Calculated properties

## Cd2Mg5Te7 in R3m, #160
DFT-r2SCAN results
formation energy: -0.92 eV/atom

## TiV2Cr in P4/mmm, #123
DFT-r2SCAN results
formation energy: 0.09 eV/atom

## Co6ZnGaSi4 in P6/mmm, #191
DFT-HSE06 results
remark: doubtful: the cells may be in different spin or electronic states, so their differences needn't come from the stated change
formation energy: -0.18 eV/atom

## AgGa2BiSe2 in I-4m2, #119
PET-MAD-S 1.6 (machine-learned potential) results
formation energy: -0.29 eV/atom

## Ti4Si3C in Pm-3m, #221
DFT-HSE06 results
formation energy: -0.33 eV/atom

## ZrNiSb in P63mc, #186
PET-OMat-S (machine-learned potential) results
formation energy: -0.62 eV/atom

## Ge5Sb3 in Pm-3m, #221
vdW-DF results
formation energy: 0.24 eV/atom

## Sn3P4 in P-43m, #215
DFT (LDA) results
remark: doubtful: it includes the strain energy of another functional's geometry
formation energy: 0.07 eV/atom

## MgY2O4 in Fd-3m, #227
DFT-r2SCAN results
formation energy: -3.44 eV/atom

## BaPtTe in P-6m2, #187
RPA@r2SCAN results
formation energy: -1.26 eV/atom

## SrPb4S5 in Immm, #71
r2SCAN+rVV10+SOC results
formation energy: -1.00 eV/atom

## KAgH3 in I4/mmm, #139
WC results
remark: doubtful: it includes the strain energy of another functional's geometry
formation energy: -0.04 eV/atom

## V2TaNbC4 in P2/m
DFT-PBEsol results
formation energy: -0.56 eV/atom

## BaLaCu2Zn2 in P-3m1, #164
BLYP results
formation energy: -0.33 eV/atom

## BaMn2Bi2 in P-3m1
DFT-HSE06 results
remark: not the ground state
formation energy: -0.53 eV/atom

## CaPdGaGe in R3m, #160
DFT-r2SCAN results
formation energy: -0.62 eV/atom

## ordered InAs0.25Sb0.75 in Pmm2, #25
PET-OMat-S (machine-learned potential) results
formation energy: -0.14 eV/atom

## Li2CuVS3Se in Cm, #8
DFT-HSE06 results
formation energy: -1.04 eV/atom

## Sc2TaZn6 in P6/mmm
DFT-HSE06 results
remark: doubtful: it includes the strain energy of another functional's geometry
formation energy: -0.22 eV/atom

## K2SnMg2Te4 in C2/m, #12
PET-OMat-S (machine-learned potential) results
formation energy: -0.84 eV/atom

## CdMg3SeTe3 in Amm2, #38
r2SCAN+SOC results
formation energy: -0.99 eV/atom

## Ca2Zn2SiGa in P-6m2
DFT-HSE06 results
formation energy: -0.39 eV/atom

## WRuCu2 in Cmcm, #63
PET-MAD-S 1.6 (machine-learned potential) results
formation energy: 0.20 eV/atom

## K4Pb2BiSb3 in Cm, #8
DFT-r2SCAN results
formation energy: -0.35 eV/atom